DFT results

crystal; case; method; result
the fourth transition state in the aqueous cleavage of the Si-N bond of Si(NH2)3-NH2 (a cluster model of silicon nitride) by H3PO4 with H3O⁺; "3 further explicit waters, etchant at 1 mol/L, its parts already together, associative path; at this point: 2 H transfers"; B3LYP-D4/C-PCM; "length of the Si–N bond to the leaving group 1.839 Å; modulus of the imaginary frequency ωi 934 cm^-1"
the second intermediate in the aqueous cleavage of the Si-N bond of Si(NH2)2(OH)-N(SiH3)2 (a cluster model of silicon nitride) by HF2⁻; "3 further explicit waters, etchant at 1 mol/L, associative path; at this point: adduct"; B3LYP-D4/C-PCM; "length of the Si–N bond to the leaving group 1.778 Å; length of the new Si-F bond 1.725 Å; angle of the new bond relative to the bond to the leaving group 95 degrees"
second transition structure in the reaction where HCl cleaves the Si–N bond of SiF3–N(SiH3)2 (a molecular model of silicon nitride) in water; "3 further explicit waters, etchant at 1 mol/L, its parts already together, associative path; at this point: H transfer"; B3LYP-D4/C-PCM; "length of the Si–N bond to the leaving group 1.729 Å; modulus of the imaginary frequency ωi 517 cm^-1"
the fourth transition state in the aqueous cleavage of the Si-N bond of Si(NH2)3-N(CH3)SiH3 (a cluster model of SiCN) by H3PO4; "3 further explicit waters, etchant at 1 mol/L, associative path; at this point: Si-N breaks"; B3LYP-D4/C-PCM; "length of the Si–N bond to the leaving group 2.985 Å; modulus of the imaginary frequency ωi 54 cm^-1"